Computed values

Compound, System, Functional, Remark, Result
stack of pseudomorphic Si0.5Ge0.5 on Si(001), interface (1), TASK, not checked against measurements, conduction band offset (CBM of Si less that of Si0.5Ge0.5) -0.20 eV
In0.5Ga0.5As(001)/In0.5Al0.5As heterostructure with In0.5Al0.5As pseudomorphic to In0.5Ga0.5As, interface (2), HISS, the alloy is an ordered stand-in; not checked against measurements, conduction band offset (CBM of In0.5Al0.5As less that of In0.5Ga0.5As) 0.63 eV
GaAs(001)/Al0.25Ga0.75As heterostructure with Al0.25Ga0.75As pseudomorphic to GaAs, interface (2), r²SCAN, the alloy is an ordered stand-in; not checked against measurements, conduction band offset (CBM of Al0.25Ga0.75As less that of GaAs) 0.21 eV
vertical heterostructure of one SnS2 monolayer on one polar α-In2Se3-type Ga2Se3 monolayer, "1×1 polar layer strained to the 1×1 SnS2 lattice, with its polarization and tetrahedrally coordinated side toward the overlayer", rev-vdW-DF2 with spin-orbit coupling, "not checked against measurements; rough, as the gap is nearly or fully closed", conduction-band offset (CBO) of SnS2 with respect to the polar layer -0.959 eV; conduction band minimum of SnS2 relative to the vacuum level below the polar layer -5.885 eV
vertical heterostructure of one MoS2 monolayer on one polar α-In2Se3-type Ga2S3 monolayer, "√3×√3 polar layer rotated 30° and strained to the 2×2 MoS2 lattice, with its polarization and tetrahedrally coordinated side toward the overlayer", rev-vdW-DF2, not checked against measurements, conduction-band offset (CBO) of MoS2 with respect to the polar layer -0.312 eV; conduction band minimum of MoS2 relative to the vacuum level below the polar layer -5.690 eV
a stack of pseudomorphic Al0.25Ga0.75N on GaN(0001), "interface 1, the Ga face, (0001), of GaN against Al0.25Ga0.75N", HSE06, the alloy is an ordered stand-in; not checked against measurements, conduction band offset (CBM of Al0.25Ga0.75N less that of GaN) 0.29 eV
a stack of pseudomorphic Al0.5Ga0.5N on GaN(0001), "interface 2, the N face, (000-1), of GaN against Al0.5Ga0.5N", HISS, the alloy is an ordered stand-in; not checked against measurements, conduction band offset (CBM of Al0.5Ga0.5N less that of GaN) 0.62 eV